First-principles data

freestanding ($\bar{1}$11)-oriented monoclinic HfO$_2$ (P21/c) thin film with a thickness of 6 cation layers, bare, doped with 2 Lu for Hf and 1 O vacancy per 44 Å² cell, dopants in the second cation layer / one-shot HSE06 on r2SCAN+rVV10 orbitals and geometries (remark: not checked against measurements; includes a move of the O vacancy to the surface) / lutetium dissolution energy (bixbyite Lu$_2$O$_3$ in, monoclinic HfO$_2$ out): 0.224 eV per Lu
unsupported 6-cation-layer (100) slab cleaved from ferroelectric o-Hf$_{0.5}$Zr$_{0.5}$O$_2$ (Pca21), polar axis c, Hf and Zr in alternate planes, 1×2 cell, bare, doped with 2 Lu for Hf and 1 O vacancy per 51 Å² cell, dopants in the second cation layer at the face with the lower vacuum level before doping / one-shot HSE06 on r2SCAN+rVV10 orbitals and geometries (remark: not checked against measurements; the doped film is only metastable) / lutetium dissolution energy (bixbyite Lu$_2$O$_3$ in, monoclinic HfO$_2$ out): 0.383 eV per Lu
suspended 6-cation-layer-thick TiO$_2$ membrane cut parallel to the (101) plane of anatase (I41/amd), 2×1 cell, bare, doped with 2 Lu for Ti and 1 O vacancy per 39 Å² cell, dopants in the outermost cation layer / PBEsol on r2SCAN+rVV10 geometries (remark: not checked against measurements) / solution energy (taking up bixbyite Lu2O3 and giving off rutile TiO2): 0.932 eV per Lu / change in E$_{vac}$(dopant side) − E$_{vac}$(far side) due to doping: -1.01 eV